DFT results

crystal; case; method; remark; shortest bond from adsorbate Ru to surface Ru [Å]
single Ru atom adsorbed on Ru(0001) with 3.9 preadsorbed C atoms per nm²; surface cell area 1.02 nm²; rev-vdW-DF2; the search may have missed a lower arrangement of the layer; 2.47